Simulation summary

Crystal & Case & Method & Minimum Cu–Rh separation [Å] & Minimum Cu–Cu separation [Å] & Bader charge on the copper solute [e] & Normal expansion relative to the clean grain boundary [Å] \\
\hline
Cu solute at the Σ9 (221)[1-10] STGB in fcc Rh & replacing Rh, 4.62 solute atoms per nm² & DFT (r2SCAN) & 2.60 & 2.69 & 0.22 & -0.06 \\